{"formula": "zincblende SiC", "case": "C-site Fe (FeC), +3 charge state with 3 unpaired electrons, Fe displaced to an interstitial-like position next to a vacancy", "xc": "HSE", "remark": "from a small supercell, whose images affect the defect strongly", "on-site force constant of Fe (softest direction) [eV/Å²]": 14.9, "on-site force constant of Fe (intermediate direction) [eV/Å²]": 21.9, "on-site force constant of Fe (stiffest direction) [eV/Å²]": 21.9}